Simulation summary

Within r2SCAN meta-GGA, PbSb2O6 [R-3m] is found to have a conduction-band effective mass of 2.73 m_0. Within DFT (PBEsol), WO3 [Pm-3m] (+1% biaxial strain in the (001) plane) (remark: doubtful) is found to have a conduction-band effective mass of 0.23 m_0. Experimentally, unstrained WO3 (P21/c) has an electron mass of 0.9 m_e (298 K, approximate value). Within MS2, beta-quartz SiO2 is found to have a conduction-band effective mass of 0.51 m_0. In the lab, SiO2 (amorphous) shows an electron mass of 0.5 m_e (film, tunnelling effective mass, thermally grown thin oxide, Fowler-Nordheim tunnelling). Within TASK, HfPtS4 [P2/m] is found to have a conduction-band effective mass of 0.47 m_0. ZrSiO4 [P4/nbm] was studied in DFT-LDA (remark: doubtful), where its conduction-band effective mass equals 1.91 m_0. CaAl2SnO6 [R32] (at p = 10 GPa) was studied in DFT (PBEsol), where its conduction-band effective mass equals 0.32 m_0. Within DFT-LDA, NaZnHCl2 [Pmmm] is found to have a conduction-band effective mass of 0.73 m_0. Sc2O3 [R-3c] was studied in WC, where its conduction-band effective mass equals 1.68 m_0. Within DFT (PBEsol), MgZn6O7 [R3m] (+3% biaxial strain parallel to (0001)) is found to have a conduction-band effective mass of 0.14 m_0. Within DFT (PBE), Pb4S3Se [C2/m] (remark: doubtful) is found to have a conduction-band effective mass of 0.15 m_0. Al2O3 [Pna21] was studied in r2SCAN meta-GGA, where its conduction-band effective mass equals 0.39 m_0. monoclinic Cu2GeS3 was studied in r2SCAN+rVV10, where its conduction-band effective mass equals 0.12 m_0. Al2B3N3P2 [Cm] (at p = 5 GPa) was studied in r2SCAN meta-GGA, where its conduction-band effective mass equals 0.46 m_0. Within r2SCAN meta-GGA, a two-dimensional structure of MgP2SnS6 (in-plane strain: -1.6%, biaxial) is found to have a conduction-band effective mass of 0.66 m_0. Within DFT (PBEsol), RbO4Cl [Cmcm] is found to have a conduction-band effective mass of 0.61 m_0. Ag2PtF6 [P-3m1] was studied in DFT (PBE) (remark: doubtful), where its conduction-band effective mass equals 0.49 m_0. rutile GeO2 [P42/mnm] ([110], [001] shear strain component = +4.5%) was studied in DFT-LDA, where its conduction-band effective mass equals 0.26 m_0. Within rSCAN, In5AlN6 [R3] is found to have a conduction-band effective mass of 0.08 m_0. Within DFT (PBEsol), HfSiC2 [R3m] (+0.5% uniaxial strain along [1-100]) (remark: doubtful) is found to have a conduction-band effective mass of 0.46 m_0. ZnHfO3 [R3c] was studied in DFT (PBE), where its conduction-band effective mass equals 0.39 m_0. Zn2SnSiO6 [R3] (+2.4% biaxial strain in the (0001) plane, other dimensions held) was studied in DFT (PBE), where its conduction-band effective mass equals 0.23 m_0. HfWO5 [Pmn21] (-1% biaxial strain parallel to (010)) was studied in RPBE, where its conduction-band effective mass equals 0.81 m_0. MgHfO3 [P4mm] was studied in DFT-LDA, where its conduction-band effective mass equals 0.39 m_0. Within GFN1-xTB (tight binding), HfTi3O8 [Immm] (-0.75% uniaxial strain along [010]) (remark: doubtful) is found to have a conduction-band effective mass of 1.93 m_0. ZnBi2SnO6 [R3] was studied in DFT (PBE), where its conduction-band effective mass equals 1.04 m_0. 2H-WS2 [P63/mmc] was studied in LDA (VWN), where its conduction-band effective mass equals 0.52 m_0. Within mBJ, Mg2SiO4 [Fd-3m] (uniaxial strain ε = -2.4% along [110]) is found to have a conduction-band effective mass of 0.45 m_0. MgZn3GeO6 [R3m] was studied in DFT (PBE) (remark: doubtful: the gap is so narrow that the bands may be inverted), where its conduction-band effective mass equals 0.14 m_0. Ge3Si13 [Cm] (-1% uniaxial strain along [100]) was studied in GFN1-xTB (tight binding) (remark: doubtful), where its conduction-band effective mass equals 0.34 m_0. ScTaO4 [Cmmm] was studied in DFT (PBEsol) (remark: doubtful), where its conduction-band effective mass equals 0.82 m_0. Mo2S3Se [P-3m1] (+1% biaxial strain parallel to (0001)) was studied in DFT-LDA, where its conduction-band effective mass equals 0.69 m_0. W3MoS8 [Imm2] (-3% biaxial strain in the (010) plane, other dimensions held) was studied in GFN1-xTB (tight binding) (remark: doubtful), where its conduction-band effective mass equals 0.83 m_0.